Crystal & Space group & System & Theory & Remark & Change in the rigid work of separation per As atom (from the pure crystal's) [eV] & Peak traction (in rigid separation, estimated at r2SCAN's peak opening) [GPa] & Relative change in the peak traction (from the pure crystal's, estimated at r2SCAN's peak opening) [%] \\
\hline
silicon & Fd-3m, cubic & (111) cleavage through a layer of substitutional As on Si sites, As areal density 7.8 nm⁻², i.e. 1 per 2D primitive cell, uncharged cell, interlayer spacing 2.36 Å at the cut & PBEsol on rescaled r2SCAN geometries & not checked against measurements; the guests' form in the crystal is probably only metastable & -1.82 & 8.60 & -59.8 \\